trigonal GeSn3S6Te2 in P3m1; rev-vdW-DF2; V/N 24.3 Å^3/atom
tetragonal dimanganese boride in I4/mcm; LAK; computed E_g 0.00 eV [experiment: Mn2B (phase not stated): band gap = 0 eV (a metal, no gap)]